Formula & Theory & Energy from the start [eV] \\
\hline
Si: silicon with 3 P added and 4 Si removed, in charge state +1, structure f8c87c & DFT (r2SCAN) & -2.38 \\